Computed values

Cs2TeI6 [Fm-3m], (111) surface, 20.1 Å film | LDA (remark: doubtful: it includes the strain energy of another functional's geometry) | surface energy per unit area: 0.10 J/m^2
Sb2Ge3O9, Si substituting for Ge in a sheet, 1 in 6 | WC | ionization potential (IP): 6.39 eV
Ti8Si7Ge [P2/m], neutral Si vacancy (site 2 of 5), 32-atom cell | r²SCAN | near-Fermi-level density of states (DOS, window half-width ≈ 0.4 eV): 0.614 states/eV per atom
HfTaSi2 [R-3m, #166], (11-20) facet, 5.5 Å slab | PBEsol | surface energy per unit area: 2.15 J/m^2
ordered GaSe0.75S0.25 [Cm, #8], nanosheet, number of layers: 2 | HSE06@PBE | calculated direct band gap: 2.518 eV
ordered Ga0.5Al0.5N [P3m1, #156], neutral point defect Vac_Al (site 2 of 3), pure-element reservoirs, 48-atom supercell | PBE+D3(BJ) (remark: doubtful: it includes the strain energy of another functional's geometry) | energy of formation: 9.29 eV
Ta3TiZn2Si2 [Fmm2, #42] | AM05 | formation energy: -0.26 eV atom⁻¹
rock-salt VC [Fm-3m], neutral H interstitial, 32-atom cell, V-rich | PBEsol | energy of formation: 1.49 eV
AlBNP [P-6m2, #187] | PBE+D3(BJ) | calculated ε(lowest unoccupied) − ε(highest occupied): 0.138 eV
Li2CuAlAs2 [R3m, #160], (11-20) facet, 6.2 Å slab | PBEsol (remark: doubtful) | near-Fermi-level density of states (DOS, window half-width ≈ 0.2 eV): 0.112 states/eV per atom
NbWGe2Si2 [Cm, #8], (0 1 0) facet, 9.8 Å slab | rev-vdW-DF2 | near-Fermi-level density of states (DOS, window half-width ≈ 0.2 eV): 0.506 states/eV per atom
Si2CGe [R3m, #160], (11-20) facet, 3.5 Å slab | PW91 | calculated direct band gap: 1.055 eV